{"formula": "cubic diamond (carbon)", "case": "(As_C–Mg_C) defect complex, charge -1, atom: Mg with 9 C at 1.82 to 2.25 Å and 1 As at 2.16 Å, part of the defect", "xc": "HSE06 ΔSCF on r2SCAN geometries", "remark": "such values missed their lab check, which had only other elements; one k-point can split like atoms by about 0.3 eV; the frozen core may make Mg's shifts 10 to 20% too large", "ΔE_B(Mg 2p) relative to Mg_C (q = -2) [eV]": 2.67}
{"formula": "4H-SiC", "sg": "P63mc", "case": "Mg on Si's site next to O on C's site, 4H polytype, charge 0, on the Si site with 4 C at 1.88 to 1.89 Å and the C site with 4 Si at 1.88 to 1.90 Å, atom: Mg with 3 C at 2.06 to 2.07 Å and 1 O at 2.12 Å, part of the defect", "xc": "r2SCAN ΔSCF", "remark": "such values missed their lab check, which had only other elements; the frozen core may make Mg's shifts 10 to 20% too large", "ΔE_B(Mg 2p) relative to Mg_Si (q = -2) [eV]": 1.74, "initial-state Mg 2p binding-energy shift with respect to the Mg_Si defect with charge -2 [eV]": 1.60, "final-state screening term in ΔE_B(Mg 2p) relative to Mg_Si(q = -2) [eV]": 0.14}